First-principles data

According to DFT (PBE), CdTeMoO6 in P-42_1m has a calculated lowest direct band-gap energy E_dir of 3.291 eV. Experiment gives it a band gap of 3.59 eV (tetragonal).